Computed values

InGaAl2Se6 in R3, -1% uniaxial strain along [11-20] | HSE06@PBE (remark: doubtful: the step to a band edge, which was taken from another method's bands, may not hold here) | theoretical smallest direct gap 1.109 eV
InGaSe₂, two-dimensional (2D) nanosheet | DFT (PBE) | ionization potential 5.89 eV